DFT results

a-In–Ga–Zn–O with cation ratio In:Ga:Zn = 1:3:6, Ga atom (bonded to 4 O; 3.36 Å from the defect) at an O vacancy holding one H (charge +1; as H on metal; the missing O was bonded to 2 Ga and 1 Zn; nearest metals Ga at 1.8 Å, Ga at 1.8 Å, Zn at 2.6 Å, Zn at 3.2 Å and Ga at 3.4 Å); r2SCAN (remark: not checked against measurements; a learned potential made the glass; without the cell's charged background, about 0.2 eV higher per unit of positive charge; with the core hole its sign may differ); initial-state contribution to the Ga 1s binding energy shift from the average over Ga atoms in the defect-free film 0.69 eV; initial-state Ga 1s core-level binding energy shift relative to the same atom in the defect-free structure 0.15 eV
a-In–Ga–Zn–O with cation ratio In:Ga:Zn = 1:4:1, Ga atom (neighbours O at 1.83, 1.83, 1.85 and 1.89 Å; nearest metal Zn at 2.96 Å), non-defective cell, melt-quench realization 4; r2SCAN (remark: not checked against measurements; a learned potential made the glass); initial-state contribution to the Ga 1s binding energy shift from the average over Ga atoms in the defect-free film -0.34 eV